First-principles data

| formula | symmetry | functional | remark | formation energy per atom [eV atom⁻¹] |
|---|---|---|---|---|
| Zr₂SeS | Imma, no. 74 | LAK | doubtful: it includes the strain energy of another functional's geometry | -1.40 |
| Zn₃HgS₃Se | R3m, no. 160 | PET-OMat-S+D3(BJ) (machine-learned potential) | - | -0.64 |
| SrGaPO | P3m1 | mBEEF | - | -1.77 |
| SrSnN | P4/nmm | PET-OMAD-S (machine-learned potential) | - | -0.58 |
| Sn₃NbS₂Se₆ | P3m1, no. 156 | rVV10 | doubtful: it relaxed to a cell whose proportions differ from the given one's by over 8% | -0.27 |
| TiHfGe₂ | R3̄m, no. 166 | r2SCAN | - | -0.61 |
| Pd2SeS3 | P-3m1 | r2SCAN+rVV10 | doubtful: it includes the strain energy of another functional's geometry | -0.32 |
| Cd₃HgS₄ | R3m, no. 160 | r2SCAN | - | -0.67 |
| ZnCuSr₂O₄ | P4/mmm, no. 123 | SevenNet-l3i5 (machine-learned potential) | - | -1.79 |
| CdZn₂TeO₆ | R3, no. 146 | PBEsol+D3 | - | -1.34 |
| NaSr2TlCl6 | R3 | vdW-DF2 | - | -2.36 |
| InAgSTe | Cc, no. 9 | vdW-DF-C09 | - | -0.31 |
| Mo₃TaZr₂ | P2/m, no. 10 | MS-PBEl | doubtful: it includes the strain energy of another functional's geometry | 0.08 |
| RhNiBaP₂ | I4̄m2, no. 119 | r2SCAN | - | -0.95 |
| PdNiCaSi₂ | I4̄m2, no. 119 | LDA | - | -0.77 |
| LaCu3 | R-3m | LDA | - | -0.11 |